r2SCAN predicts that FeNi4Rh in Amm2 has an elastic stiffness constant C11 of 394 GPa, an elastic stiffness constant C12 of 137 GPa, an elastic stiffness constant C13 of 134 GPa, an elastic stiffness constant C22 of 353 GPa, an elastic stiffness constant C23 of 173 GPa and an elastic stiffness constant C33 of 347 GPa.
r2SCAN+U predicts that Mg2MnAsO6 in P1 has an elastic stiffness constant C11 of 337 GPa, an elastic stiffness constant C12 of 135 GPa, an elastic stiffness constant C13 of 110 GPa, an elastic stiffness constant C22 of 304 GPa, an elastic stiffness constant C23 of 98.4 GPa and an elastic stiffness constant C33 of 298 GPa.
r2SCAN gives Y2CuSi in P21/m an elastic stiffness constant C46 of 0.0 GPa.
r2SCAN+U gives LiNiPO4 in Cmcm an elastic stiffness constant C11 of 266 GPa, an elastic stiffness constant C12 of 67.5 GPa, an elastic stiffness constant C13 of 73.9 GPa, an elastic stiffness constant C22 of 253 GPa, an elastic stiffness constant C23 of 92.4 GPa and an elastic stiffness constant C33 of 219 GPa.
r2SCAN+rVV10 gives zinc-blende GaBi in F-43m an elastic stiffness constant C11 of 67.1 GPa, an elastic stiffness constant C12 of 33.9 GPa and an elastic stiffness constant C44 of 31.8 GPa.
r2SCAN predicts that La3Pt2B2N3 in I4/mmm has an elastic stiffness constant C11 of 252 GPa, an elastic stiffness constant C12 of 144 GPa, an elastic stiffness constant C13 of 95.9 GPa, an elastic stiffness constant C33 of 326 GPa, an elastic stiffness constant C44 of 73.9 GPa and an elastic stiffness constant C66 of 126 GPa.
r2SCAN+rVV10 predicts that BaP15 in P-1 has an elastic stiffness constant C44 of 17.8 GPa, an elastic stiffness constant C55 of 19.6 GPa, an elastic stiffness constant C66 of 33.1 GPa, an elastic stiffness constant C14 of -5.6 GPa, an elastic stiffness constant C15 of -2.2 GPa and an elastic stiffness constant C16 of 13.3 GPa.
r2SCAN gives Sr2Rh4InAs3 in P-4m2 an elastic stiffness constant C11 of 160 GPa, an elastic stiffness constant C12 of 77.9 GPa, an elastic stiffness constant C13 of 100 GPa, an elastic stiffness constant C33 of 176 GPa, an elastic stiffness constant C44 of 52.0 GPa and an elastic stiffness constant C66 of 46.6 GPa.
r2SCAN predicts that Ca2YZn3 in P4/mmm has an elastic stiffness constant C11 of 67.9 GPa, an elastic stiffness constant C12 of 33.5 GPa, an elastic stiffness constant C13 of 31.6 GPa, an elastic stiffness constant C33 of 68.7 GPa, an elastic stiffness constant C44 of 37.9 GPa and an elastic stiffness constant C66 of 39.5 GPa.
r2SCAN predicts that Zr2PdAu3Al2 in P3m1 has an elastic stiffness constant C11 of 231 GPa, an elastic stiffness constant C12 of 120 GPa, an elastic stiffness constant C13 of 101 GPa, an elastic stiffness constant C33 of 251 GPa, an elastic stiffness constant C44 of 55.4 GPa and an elastic stiffness constant C14 of 11.2 GPa.
r2SCAN gives Rb2CdCr2O8·2H2O in P-1 an elastic stiffness constant C45 of -3.9 GPa, an elastic stiffness constant C46 of 0.2 GPa and an elastic stiffness constant C56 of 0.7 GPa.
r2SCAN predicts that SrBON in P21/c has an elastic stiffness constant C11 of 147 GPa, an elastic stiffness constant C12 of 64.6 GPa, an elastic stiffness constant C13 of 74.0 GPa, an elastic stiffness constant C22 of 214 GPa, an elastic stiffness constant C23 of 45.9 GPa and an elastic stiffness constant C33 of 106 GPa.
r2SCAN predicts that TiNb2Ga2 in P4/mbm has an elastic stiffness constant C11 of 290 GPa, an elastic stiffness constant C12 of 83.6 GPa, an elastic stiffness constant C13 of 116 GPa, an elastic stiffness constant C33 of 255 GPa, an elastic stiffness constant C44 of 136 GPa and an elastic stiffness constant C66 of 99.0 GPa.
r2SCAN gives Ta4Mn in I4/m an elastic stiffness constant C16 of 8.4 GPa.
r2SCAN gives Ba8CuGa2 in C2/m an elastic stiffness constant C11 of 18.8 GPa, an elastic stiffness constant C12 of 10.2 GPa, an elastic stiffness constant C13 of 8.7 GPa, an elastic stiffness constant C22 of 26.1 GPa, an elastic stiffness constant C23 of 8.7 GPa and an elastic stiffness constant C33 of 21.8 GPa.
r2SCAN+rVV10 predicts that Ba3YInS6 in R-3c has an elastic stiffness constant C11 of 94.5 GPa, an elastic stiffness constant C12 of 34.7 GPa, an elastic stiffness constant C13 of 28.6 GPa, an elastic stiffness constant C33 of 122 GPa, an elastic stiffness constant C44 of 27.6 GPa and an elastic stiffness constant C14 of 3.0 GPa.